Hf2GeC in P4/mmm by r²SCAN (remark: doubtful: the cell and its end members may not have kept one structure) → mixing energy relative to HfC and HfGe in the Fm-3m structure 479.0 meV/atom
Hf4Ge3C in Pm-3m by PET-OMAD-S (machine-learned potential) (remark: doubtful: the cell and its end members may not have kept one structure) → mixing energy relative to HfC and HfGe in the Fm-3m structure 313.2 meV/atom